First-principles data

4H-SiC in P63mc, B on Si's site next to vanadium (V, which isn't a vacancy) on Si's site, 4H polytype, charge -1, spin 1/2, on the hexagonal site of Si and the quasi-cubic site of Si, about C1 symmetry, nucleus: Si with 4 C at 1.88 to 1.90 Å, 3.01 Å from the atom with the most spin by DD-PBE0 on HSE06 geometries → spin density integrated over the atom's Voronoi cell 0.006 electrons
α-Al2O3 in R-3c, interstitial Ag, charge +2, spin 1/2, about Ci symmetry, nucleus: Ag with 6 O at 2.07 to 2.18 Å and 2 Al at 2.30 Å, part of the defect and with the most spin by DFT-HSE06 → spin density integrated over the atom's Voronoi cell 0.464 electrons, s-projected spin magnetization within the atom's PAW sphere -0.006 electrons, spin-up minus spin-down p occupation in the atom's PAW sphere -0.007 electrons, d contribution to the site's PAW-sphere spin magnetisation 0.488 electrons
monoclinic zirconium(IV) oxide, O-site Se (Se_O), charge -1, spin 1/2, on the O site with 3 Zr at a mean 2.09 Å, about C1 symmetry, nucleus: Zr with 6 O at 2.14 to 2.27 Å and 1 Se at 2.49 Å, with the most spin by PBEsol on HSE06 geometries → spin density integrated over the atom's Voronoi cell 0.284 electrons
zinc-blende gallium monophosphide in F-43m, P-site Sn (Sn_P), charge 0, spin 1/2, about C1 symmetry, nucleus: Ga with 3 P at 2.35 to 2.36 Å and 1 Sn at 2.52 Å, 2.52 Å from the atom with the most spin by PBEsol on HSE06 geometries → spin density integrated over the atom's Voronoi cell 0.005 electrons
cubic indium monophosphide in F-43m, In on the P site (In_P), charge 0, spin 1, about C3v symmetry, nucleus: In with 3 P at 2.56 to 2.57 Å and 1 In at 2.65 Å, 2.65 Å from the atom with the most spin by PBEsol on HSE06 geometries → spin density integrated over the atom's Voronoi cell 0.010 electrons
A-lanthanum sesquioxide, La-site Cr (Cr_La), charge 0, spin 3/2, about Cs symmetry, nucleus: La with 7 O at 2.37 to 2.78 Å, 3.9 Å from the atom with the most spin, mean of 2 alike by DFT-HSE06 → spin density integrated over the atom's Voronoi cell 0.001 electrons
α-quartz silicon(IV) oxide, interstitial Cu atom complexed with Si-site Mg (Cu_i–Mg_Si), charge +2, spin 3/2, about C1 symmetry, nucleus: Cu with 3 O at 1.85 to 1.94 Å, part of the defect, 3.95 Å from the atom with the most spin by PBEsol on HSE06 geometries → spin density integrated over the atom's Voronoi cell 0.637 electrons
baddeleyite-type hafnium(IV) oxide, interstitial Cu atom complexed with Hf-site Al (Cu_i–Al_Hf), charge +1, spin 1/2, about C1 symmetry, nucleus: Hf with 7 O at 2.07 to 2.22 Å and 1 Cu at 2.69 Å, 2.69 Å from the atom with the most spin by r²SCAN on HSE06 geometries → spin density integrated over the atom's Voronoi cell -0.005 electrons
ordered Hf0.5Zr0.5O2 in Pc, Zr-site La complexed with Hf-site La (La_Zr–La_Hf), polar orthorhombic phase, Hf and Zr in alternate (001) planes, charge -1, spin 1/2, about C1 symmetry, nucleus: Hf with 7 O at 1.99 to 2.23 Å, 2.21 Å from the atom with the most spin by DFT-HSE06 (remark: this charge is never the stable one; the defect's images may have set the spin's place) → spin density integrated over the atom's Voronoi cell -0.018 electrons, s-projected spin magnetization within the atom's PAW sphere -0.001 electrons, spin-up minus spin-down p occupation in the atom's PAW sphere -0.001 electrons, d contribution to the site's PAW-sphere spin magnetisation -0.018 electrons
zinc-blende Si0.5Ge0.5 in F-43m, vacant Si site complexed with Ge-site Sn (Va_Si–Sn_Ge), an ordered alloy, charge 0, spin 1, about C3v symmetry, nucleus: Sn with 3 Si at 2.69 to 2.70 Å, part of the defect, 3.12 Å from the atom with the most spin by DFT-HSE06 (remark: the ground state is unsure; probably depends on the cell's size) → spin density integrated over the atom's Voronoi cell -0.018 electrons, s-projected spin magnetization within the atom's PAW sphere -0.014 electrons, spin-up minus spin-down p occupation in the atom's PAW sphere -0.044 electrons, d contribution to the site's PAW-sphere spin magnetisation 0.031 electrons, f component of the site's PAW-sphere spin magnetisation 0.001 electrons
diamond cubic elemental silicon in Fd-3m, interstitial Cr atom complexed with a substitutional Au dopant (Cr_i–Au_Si), charge +1, spin 1, about C3v symmetry, nucleus: Si with 4 Si at 2.35 to 2.36 Å, 8.21 Å from the atom with the most spin, mean of 3 alike by PBEsol on HSE06 geometries (remark: may be spin-contaminated) → spin density integrated over the atom's Voronoi cell -0.020 electrons
rutile tin(IV) oxide, Sn-site Ta complexed with Sn-site Al (Ta_Sn–Al_Sn), charge +1, spin 1/2, about Cs symmetry, nucleus: Sn with 6 O at 2.05 to 2.10 Å, 4.64 Å from the atom with the most spin, mean of 2 alike by DD-PBE0 on HSE06 geometries → spin density integrated over the atom's Voronoi cell 0.000 electrons
beta-trisilicon tetranitride, interstitial Ag atom (Ag_i), charge -2, spin 1/2, about Cs symmetry, nucleus: Si with 4 N at 1.69 to 1.75 Å, 3.2 Å from the atom with the most spin, mean of 2 alike by DFT-HSE06 (remark: this charge is never the stable one) → spin density integrated over the atom's Voronoi cell 0.009 electrons, s-projected spin magnetization within the atom's PAW sphere 0.004 electrons, spin-up minus spin-down p occupation in the atom's PAW sphere 0.005 electrons, d contribution to the site's PAW-sphere spin magnetisation 0.001 electrons
2H-aluminium nitride, Al-site Li complexed with Al-site Hf (Li_Al–Hf_Al), charge 0, spin 1/2, about C1 symmetry, nucleus: Al with 4 N at 1.87 to 1.89 Å, 1.89 Å from the atom with the most spin, the lower in isotropic coupling's size of 2 such by DFT-HSE06 → spin density integrated over the atom's Voronoi cell -0.001 electrons, s-projected spin magnetization within the atom's PAW sphere -0.003 electrons, spin-up minus spin-down p occupation in the atom's PAW sphere -0.005 electrons, d contribution to the site's PAW-sphere spin magnetisation 0.004 electrons
zircon-type hafnium(IV) silicate, Si on the Hf site complexed with Si-site Al (Si_Hf–Al_Si), charge 0, spin 1/2, about C1 symmetry, nucleus: Hf with 8 O at 2.10 to 2.43 Å, 3.54 Å from the atom with the most spin by DD-PBE0 on HSE06 geometries (remark: a lower, rearranged state exists) → spin density integrated over the atom's Voronoi cell -0.003 electrons
zinc-blende gallium monoarsenide in F-43m, As-site O complexed with As on the Ga site (O_As–As_Ga), charge 0, spin 1/2, about C3v symmetry, nucleus: Ga with 4 As at 2.45 to 2.46 Å, 11.96 Å from the atom with the most spin, mean of 3 alike by DD-PBE0 on HSE06 geometries (remark: this charge is never the stable one; the cell is far too small for this state) → spin density integrated over the atom's Voronoi cell 0.006 electrons
rock-salt magnesium monoxide, interstitial H atom complexed with Mg-site Na (H_i–Na_Mg), charge -1, spin 1/2, about C3v symmetry, nucleus: Mg with 1 H at 1.86 Å and 6 O at 2.09 to 2.19 Å, 1.86 Å from the atom with the most spin, mean of 3 alike by DD-PBE0 on HSE06 geometries (remark: this charge is never the stable one) → spin density integrated over the atom's Voronoi cell -0.001 electrons
C-type yttrium sesquioxide, Y-site Hf complexed with O-site F (Hf_Y–F_O), charge -2, spin 1, on the Y site with 6 O at a mean 2.28 Å, about C1 symmetry, nucleus: Y with 5 O at 2.23 to 2.38 Å, with the most spin by PBEsol on HSE06 geometries → spin density integrated over the atom's Voronoi cell 0.199 electrons
cubic diamond (carbon), substitutional S dopant complexed with a substitutional S dopant (S_C–S_C), charge -1, spin 1/2, about Cs symmetry, nucleus: C with 4 C at 1.48 to 1.56 Å, 2.43 Å from the atom with the most spin, mean of 2 alike by r²SCAN on HSE06 geometries → spin density integrated over the atom's Voronoi cell 0.014 electrons
tetragonal strontium titanium trioxide, Ti-site Pt (Pt_Ti), charge +1, spin 1/2, about C1 symmetry, nucleus: Pt with 6 O at 1.93 to 1.99 Å, part of the defect and with the most spin by DD-PBE0 on HSE06 geometries (remark: some of the distortion may be the host's own) → spin density integrated over the atom's Voronoi cell 0.431 electrons
diamond-cubic germanium in Fd-3m, substitutional Co dopant (Co_Ge), at the measured lattice, charge -1, spin 1, about C3v symmetry, nucleus: Ge with 4 Ge at 2.44 to 2.46 Å, 3.99 Å from the atom with the most spin, mean of 3 alike by DFT-HSE06 (remark: sensitive to the k-mesh) → spin density integrated over the atom's Voronoi cell -0.013 electrons, spin-up minus spin-down p occupation in the atom's PAW sphere -0.011 electrons
beta-gallium sesquioxide, Ga-site Si complexed with Ga-site Mg (Si_Ga–Mg_Ga), charge +1, spin 1/2, on the Ga site with 4 O at a mean 1.84 Å and the Ga site with 6 O at a mean 2.00 Å, about C1 symmetry, nucleus: Mg with 6 O at 2.00 to 2.14 Å, part of the defect, 2.14 Å from the atom with the most spin by PBEsol on HSE06 geometries → spin density integrated over the atom's Voronoi cell -0.002 electrons